First-principles data

| compound | symmetry | system | functional | remark | result |
|---|---|---|---|---|---|
| the gas-phase reaction Al(N(CH3)2)2Cl → Al(N(CH3)2)Cl + N(CH3)2 | - | - | ωB97M(2)//PBE0-D3(BJ) | not checked against measurements | ΔHr(T = 298 K) 383.9 kJ/mol |
| amorphous In-Ga mixed oxide with a molar In-to-Ga ratio of 1:2 | - | Ga atom (bonded to 4 O at 1.81 to 1.86 Å), defect-free, melt-quenched sample 2 | r²SCAN | such values missed their lab check; a learned potential made the glass | C_Q (e²qQ/h) of ⁷¹Ga 11.5 MHz; EFG asymmetry parameter η 0.39 |
| hexagonal GaN (gallium nitride) | P6₃mc | Ga-site Sn at an a+c mixed threading dislocation (TMD), Burgers vector b = 1/3⟨11-23⟩, ξ ∥ [0001], glide plane (11̄00), most stable core structure found, defect spacing of 10.4 Å along the dislocation line | r²SCAN | not checked against measurements | core-site defect level (+1/-1) above bulk Ev 1.59 eV |
| methylated a-SiO₂ slab modeling SiOCH, bearing 2.8 Si-CH₃ groups and 1.4 OH groups per nm² | - | reaction O-H* + AlEt3 → O-AlEt2* + C2H6 (AlEt3 = triethylaluminium) at a full inhibitor layer of (dimethylamino)trimethylsilane (bound by SiMe3(NMe2) + H* → SiC3H9* + C2H7N; 0.7 per nm²), in-plane cell area 1.45 nm², pressure of the gas 10 Pa | transition-state theory on ωB97M-V//r²SCAN+rVV10 | not checked against measurements; one patch of a glass that a learned potential made; the slab may have a lower form; with estimated vibrations | base-10 logarithm of the per-site net rate in s⁻¹ at 150 °C, assuming no competing reactions -8.8; base-10 logarithm of the per-site net rate in s⁻¹ at 250 °C, assuming no competing reactions -7.5; base-10 logarithm of the per-site net rate in s⁻¹ at 350 °C, assuming no competing reactions -6.7 |
| YFCl⁺ + Cl + 2e⁻ channel in electron ionization of gaseous YFCl₂ | - | - | ωB97M-V//ωB97X-D3(BJ) | not checked against measurements | thermochemical threshold Eth(0 K) 11.82 eV |
| adsorbed SiBr₂I on Si–Ti-terminated C54-TiSi₂(131) (lattice constants ordered a < b < c) | - | - | optB88-vdW//rev-vdW-DF2 | the same calculation in rev-vdW-DF2 missed its lab check; some starts fell apart, so it may be short-lived | E_f (vs. HBr(g), SiH₄(g), HI(g), H₂(g)) -4.92 eV |
| rutile TiO2 with 2 Ga for Ti and 2 Ta for Ti in 8 formula units | - | lowest arrangement found, stress-free, space group Cm | r²SCAN+rVV10 | not checked against measurements | mean Ta–X distance (X = bonded atom) 1.978 Å; shortest Ta bond length 1.950 Å; effective co-ordination number of tantalum 6; maximum Ta displacement from the ideal position 0.06 Å; mean Ti–X distance (X = bonded atom) 1.951 Å; shortest Ti bond length 1.863 Å |
| reaction iPr-dad* → CH3CH(CH3)NCHCHNC(CH3)CH3* + H* on Al/Ni-terminated NiAl(110) | - | iPr-dad: 1,4-diisopropyl-1,4-diazabutadiene | harmonic transition-state theory on optB88-vdW//rev-vdW-DF2 | the same calculation in rev-vdW-DF2 missed its lab check on barriers | log10 kf(200 °C) in s⁻¹ 5.7; log10 kf(300 °C) in s⁻¹ 6.9; log10 kf(400 °C) in s⁻¹ 7.8; log10 of the backward rate constant in site⁻¹ s⁻¹ at 300 °C and unit coverages 8.0; log10 of the reactive sticking probability at 300 °C 0.0 |